Computed values

RbLi6VO6 in R-3m | r2SCAN | highest spin moment of any atom: 0.000 μ_B
ordered Sr0.5Ca0.5Pt2Sb2 in P4mm, +1.5% biaxial strain in the (001) plane | MACE-MPA-0 (machine-learned potential) | atomic volume: 23.8 Å3/atom